Cd5SSe3Te in R3m, #160, +2.4% [11-20] uniaxial strain by r²SCAN -> energy relative to the unstrained structure 2.239 meV/atom, uniaxial stress (tension positive) 1.015 GPa
ordered In0.5Al0.5P in I-42d, #122, -3% equibiaxial strain in (001) by r²SCAN -> energy relative to the unstrained structure 15.66 meV/atom, mean in-plane stress σ∥ (positive = tensile) -3.765 GPa
Ca4PCl5 in C2/m, #12, -2% [100] uniaxial strain by MACE-MPA-0 (machine-learned potential) -> energy relative to the unstrained structure 2.146 meV/atom, uniaxial stress (tension positive) -1.225 GPa
BeCdZn2S4 in R3m, -1.5% biaxial strain in the (0001) plane by MACE-MPA-0 (machine-learned potential) -> energy relative to the unstrained structure 3.753 meV/atom, mean in-plane stress σ∥ (positive = tensile) -2.033 GPa
IrLa6O12 in R-3, #148, +1.6% [0001] uniaxial strain by MACE-MPA-0+D3(BJ) (machine-learned potential) -> energy relative to the unstrained structure 1.685 meV/atom, uniaxial stress (tension positive) 2.083 GPa
magnesium orthogermanate in Fd-3m, #227, +1.2% [001] uniaxial strain by GGA-PBEsol -> energy relative to the unstrained structure 0.812 meV/atom, uniaxial stress (tension positive) 2.529 GPa
aluminium nitride in R3m, #160, +0.8% [0001] uniaxial strain by rSCAN -> energy relative to the unstrained structure 0.894 meV/atom, uniaxial stress (tension positive) 3.370 GPa
lutetium orthotantalate in P2/c, #13, ε = +2.4% along [010], all other strain components zero by PET-MAD-S 1.6 (machine-learned potential) -> energy relative to the unstrained structure 2.932 meV/atom, uniaxial stress (tension positive) 3.010 GPa